First-principles data

Task: estimate the DFT (PBEsol) result for a slab model of the (100) surface of ScGeO (≈7-Å-thick layer with the outermost Sc substituted by Lu, indices in the ordered crystal's lattice basis).
Answer: theoretical band gap 0.00 eV

Task: estimate the HSE12 result for the YCuO3(100) surface (space group Pnma) (9.3 Å thick layer).
Answer: theoretical band gap 2.18 eV

Task: estimate the HSE12s result for the (110) surface of Rh8Pt (space group I4/mmm) (11.4 Å film).
Answer: theoretical band gap 0.00 eV

Q: What does DFT (PBEsol) give for the Si3C(001) surface (space group Cmcm) (10.0 Å thick layer)?
A: The theoretical band gap is 0.00 eV.

Q: What does optB88-vdW give for the Al2SiTe(110) surface (space group I-42d) (10.5 Å thick layer)?
A: The theoretical band gap is 0.62 eV.

Task: estimate the HSE06 hybrid DFT result for the laurionite-type SrHOI(010) surface (10.5 Å thick layer).
Answer: theoretical band gap 4.34 eV

Task: estimate the HSE06+D3 result for a 2D slab of Sb2AsS2 (space group C2/m) (1-layer slab).
Answer: theoretical band gap 1.57 eV

Q: What does DFT (PBEsol) give for the ordered Si1.5Ge0.5C(100) surface (space group Pmn21) (9.3 Å thick layer)?
A: The theoretical band gap is 0.15 eV.

Task: estimate the HSE12s result for the (311) surface of BaB6 (space group Pm-3m) (3.8 Å film) (remark: doubtful: the gap is so narrow that the bands may be crossed or inverted).
Answer: theoretical band gap 0.11 eV

Task: estimate the DFT (PBEsol) result for a slab model of the (100) surface of Ca2Au2Zn (≈11-Å-thick layer with the outermost Ca substituted by Ba, indices in the ordered crystal's lattice basis).
Answer: theoretical band gap 0.00 eV

Q: What does r²SCAN+D3(BJ) give for a 2D slab of vanadium ditelluride (space group R3m) (N = 2 layers)?
A: The theoretical band gap is 0.16 eV.

Q: What does HSE06 hybrid DFT give for the RuNi2Ga3(101) surface (space group P4/mmm) (8.4 Å thick layer)?
A: The theoretical band gap is 0.00 eV.